DFT results

Formula  System  Functional  Remark  Result
gaseous NiHI  name: hydridoiodonickel  ωB97M-V//ωB97X-D3(BJ)  -  proportion of I 5p character in the vertically ionised molecular orbital 96 %; RMS radius of the orbital vacated by vertical ionization 1.5 Å
gaseous IF  name: iodine monofluoride  ωB97M-V//ωB97X-D3(BJ)  -  proportion of I 5p character in the vertically ionised molecular orbital 90 %; proportion of F 2p character in the vertically ionised molecular orbital 9 %; RMS radius of the orbital vacated by vertical ionization 1.5 Å
gaseous RhI3  name: rhodium triiodide  ωB97M-V//ωB97X-D3(BJ)  a ground state's spin is unsure  proportion of I 5p character in the vertically ionised molecular orbital 53 %; proportion of Rh 4d character in the vertically ionised molecular orbital 46 %; RMS radius of the orbital vacated by vertical ionization 2.0 Å
gaseous InBr2I  name: dibromoiodoindium  ωB97M-V//ωB97X-D3(BJ)  -  proportion of I 5p character in the vertically ionised molecular orbital 92 %; proportion of Br 4p character in the vertically ionised molecular orbital 6 %; RMS radius of the orbital vacated by vertical ionization 1.7 Å
gaseous InHI2  name: hydridodiiodoindium  ωB97M-V//ωB97X-D3(BJ)  -  proportion of I 5p character in the vertically ionised molecular orbital 98 %; RMS radius of the orbital vacated by vertical ionization 2.1 Å
gaseous RhOI2  name: diiodooxorhodium  ωB97M-V//ωB97X-D3(BJ)  -  proportion of I 5p character in the vertically ionised molecular orbital 82 %; proportion of Rh 4d character in the vertically ionised molecular orbital 18 %; RMS radius of the orbital vacated by vertical ionization 2.4 Å
gaseous PbI4  name: lead tetraiodide  ωB97M-V//ωB97X-D3(BJ)  -  proportion of I 5p character in the vertically ionised molecular orbital 99 %; RMS radius of the orbital vacated by vertical ionization 2.0 Å
gaseous SiFCl2I  name: dichlorofluoroiodosilane  ωB97M-V//ωB97X-D3(BJ)  -  proportion of I 5p character in the vertically ionised molecular orbital 90 %; proportion of Cl 3p character in the vertically ionised molecular orbital 8 %; RMS radius of the orbital vacated by vertical ionization 1.7 Å
gaseous AlI2  name: aluminium diiodide  ωB97M-V//ωB97X-D3(BJ)  -  proportion of I 5p character in the vertically ionised molecular orbital 38 %; proportion of Al 3s character in the vertically ionised molecular orbital 37 %; proportion of Al 3p character in the vertically ionised molecular orbital 20 %; vacated-MO fraction outside the free atoms' occupied AO shells (vertical ionization) 6 %; RMS radius of the orbital vacated by vertical ionization 2.2 Å
gaseous IBr  name: iodine monobromide  ωB97M-V//ωB97X-D3(BJ)  -  proportion of I 5p character in the vertically ionised molecular orbital 71 %; proportion of Br 4p character in the vertically ionised molecular orbital 29 %; RMS radius of the orbital vacated by vertical ionization 1.8 Å
gaseous TiOI2  name: diiodooxotitanium  ωB97M-V//ωB97X-D3(BJ)  -  proportion of I 5p character in the vertically ionised molecular orbital 95 %; RMS radius of the orbital vacated by vertical ionization 2.3 Å